Simulation summary

Compound & Space group & Theory & Incompressibility [GPa] \\
\hline
BaP3 & C2/m & r2SCAN+rVV10 & 50 \\
V4O7F5 & P1 & r2SCAN+U & 27 \\
MoTeSe & P-3m1 & r2SCAN+rVV10 & 44 \\
Hf2MoIr & Fm-3m & DFT (r2SCAN) & 201 \\
NH4Fe(SO4)2 & R3 & r2SCAN+U+rVV10 & 36 \\
Ge3TeSe2 & P-3m1 & r2SCAN+rVV10 & 31 \\
RbNaCdO2 & C2/m & DFT (r2SCAN) & 41 \\
TiMn3 & Cm & DFT (r2SCAN) & 73 \\
In2VTe4 & P-3m1 & r2SCAN+rVV10 & 29 \\
Cu2CdSnTeSe3 & Cm & r2SCAN+rVV10 & 60 \\
BeAl2SiN4 & Pc & DFT (r2SCAN) & 213 \\
CuAgAu2 & P4/mmm & DFT (r2SCAN) & 139 \\
tetragonal spinel Cu2GeO4 & - & r2SCAN+U & 122 \\
LiZrAs & P4/nmm & DFT (r2SCAN) & 90 \\
MgCoNi & Amm2 & DFT (r2SCAN) & 128 \\
Ba2O(SO4) & C2/m & DFT (r2SCAN) & 36 \\
NaCaPO4 & Cmcm & DFT (r2SCAN) & 87 \\
AgIn3Sb2Te2 & P-4m2 & DFT (r2SCAN) & 42 \\
La4Cu2O & I4/mmm & DFT (r2SCAN) & 63 \\
Y3GaO & Cmcm & DFT (r2SCAN) & 85 \\
Ta3GaSi & Cmmm & DFT (r2SCAN) & 212 \\
Ti6TlSb & Pm-3 & DFT (r2SCAN) & 114 \\
Cs2Cu(SO4)2·6H2O & P21/c & r2SCAN+U+rVV10 & 30 \\
Sr2Sn & Pnma & DFT (r2SCAN) & 27 \\